r2SCAN meta-GGA run on ordered Hf0.5Zr0.5Os [Fm-3m] finished: density = 15.60 g/cm³, energy above competing phases = 2 meV/atom, cohesive energy = 7.77 eV/atom, states at Fermi level = 0.14 per eV per atom
r2SCANh run on ZnBe15Te8S8 [C2] finished: calculated band gap = 3.11 eV